Tl₂Fe₂Cl₇ (#8)
functional: r2SCAN+U+rVV10
electron density of states mass: 22 m_e
effective density of conduction states at 300 K: 2.6e+21 per cm³
distance to the next conduction band of its spin: 0.00 eV
hole density of states mass: 21 m_e
effective density of valence states at 300 K: 2.5e+21 per cm³
distance to the next valence band of its spin: 0.39 eV

Nb2IrB2 (P4/mbm)
functional: DFT-r2SCAN
field gradient Vzz (Ir): -5.84 ×10²¹ V/m²
field gradient's asymmetry (Ir): 0.00

Bi2Te3 on MoSSe
functional: r2SCAN+rVV10 with HSE06 band edges
electron barrier from the lower sheet into the upper: -1.484 eV

SrTm₂O₄ (#62)
functional: DFT-r2SCAN
hole polaron mass: 8.7 m_e

Sb₂Po₂S (#166)
functional: r2SCAN+rVV10
states at Fermi level with spin-orbit coupling: 0.003 per eV per atom

PtGeSe₃ (#12)
functional: HSE06 + spin-orbit coupling
undoped carriers of each sign (600 K): 8.2e+13 per cm³

GaCrV₃Se₈ (#160)
functional: r2SCAN + spin-orbit coupling
orbital moments (spins along c, Cr): -0.004 μB
orbital moments (spins along a, Cr): -0.004 μB

Bi4As2S3 (P-3m1), electrons
functional: HSE06 + spin-orbit coupling
Seebeck coefficient at 600 K (doping 1e+19 per cm³): 0 μV/K

Pt₂AuGe₄ (#12)
functional: DFT-r2SCAN
field gradient Vzz (Pt): 3.57 ×10²¹ V/m²
field gradient's asymmetry (Pt): 0.17
field gradient Vzz (Au): -23.0 ×10²¹ V/m²
field gradient's asymmetry (Au): 0.80
quadrupole coupling size (Au): 304 MHz
highest NQR line (Au): 167 MHz

alpha-PbO2 (Pbcn), holes
functional: HSE06 + spin-orbit coupling
Seebeck coefficient at 300 K (doping 1e+18 per cm³): 502 μV/K
Seebeck coefficient at 300 K (doping 1e+19 per cm³): 425 μV/K
Seebeck coefficient at 300 K (doping 1e+20 per cm³): 238 μV/K
Seebeck coefficient at 300 K (doping 1e+21 per cm³): 96 μV/K

BiInO₄ (#13)
functional: HSE06 + spin-orbit coupling
undoped Seebeck coefficient (best conducting, 900 K): -570 μV/K
undoped Seebeck coefficient (second, 900 K): -542 μV/K
undoped Seebeck coefficient (third, 900 K): -528 μV/K

ScFe₂BP (#107)
functional: r2SCAN + spin-orbit coupling
orbital moments (spins along c, Fe): 0.050 μB
orbital moments (spins along a, Sc): -0.011 μB
orbital moments (spins along a, Fe): 0.047 μB